We ran r2SCAN+rVV10 on a C atom (in C5O5W; bonded to O and W; C-O 1.14 Å, C-W 2.07 Å; one of 4 alike) of the adsorbed product of the step W(CO)6 → W(CO)5* + CO on hydroxyl-covered monoclinic HfO2(-111) with OH densities of 2.3 nm⁻² (terminal) and 2.3 nm⁻² (bridging) (coverage 0.76 per nm²) (remark: the product may have lower forms) and found that its z coordinate relative to the highest non-hydrogen atom of the slab without adsorbate is 2.2 Å.